Compound & Case & Theory & Remark & O 1s binding energy shift in the initial-state approximation, relative to the O mean in the pristine film [eV] & Initial-state O 1s core-level binding energy shift relative to the same atom in the defect-free structure [eV] \\
\hline
amorphous InGaZnO4 & O atom (bonded to 1 In, 1 Ga and 1 Zn; 3.71 Å from the defect) at interstitial H (charge +1; as a hydroxyl; nearest metals Ga at 2.4 Å, Zn at 2.5 Å, Zn at 2.7 Å, Zn at 2.8 Å and Ga at 3.0 Å) & DFT (r2SCAN) & not checked against measurements; a learned potential made the glass; without the cell's charged background, about 0.2 eV higher per unit of positive charge; with the core hole its sign may differ & -0.42 & 0.27 \\
amorphous gallium zinc oxide with an atomic Ga:Zn ratio of 5:1 & O atom (bonded to 3 Ga; 3.25 Å from the defect) at an O vacancy holding one H (charge -1; as H on metal; the missing O was bonded to 2 Ga and 2 Zn; nearest metals Ga at 1.4 Å, Ga at 1.7 Å, Ga at 2.1 Å, Ga at 3.0 Å and Ga at 3.6 Å) & DFT (r2SCAN) & not checked against measurements; a learned potential made the glass; metals trap two of the electrons, and in HSE06 such forms are almost never as stable as charge +1; without the cell's charged background, about 0.2 eV higher per unit of positive charge; with the core hole its sign may differ & -0.69 & -0.60 \\